The (311) surface of L12 MnNi3 in Pm-3m (4.2 Å film) was studied in HISS, where its density of states within about 0.2 eV of the Fermi energy equals 0.197 states/eV per atom, its spin polarization near the Fermi level equals -3.53 % and its largest atomic spin magnetic moment equals 4.248 μ_B. Within LDA+SOC, the (0001) face of Ge1 Ir1 Zn2 in #194 (slab thickness = 8.2 Å) (remark: doubtful) is found to have an E_vac − EF of 4.20 eV.